First-principles data

Formula	Symmetry	Theory	Result
GdFeF6	Fm-3m	PBE	atomic volume 18.4 Å3/atom
Mn2TiO6	P4_2/mnm	r2SCAN	enthalpy of formation -2.43 eV per atom
Li4Pt3O8	C2/m	G₀W₀@r2SCAN (with r2SCAN's spin-orbit coupling added)	calculated min. direct gap (G0W0, incl. SOC) 3.14 eV; smallest vertical gap minus band gap by single-shot GW including spin-orbit effects 0.02 eV
Si16Sb8As30Te9	P-3	r2SCAN+rVV10	calculated band gap 0.31 eV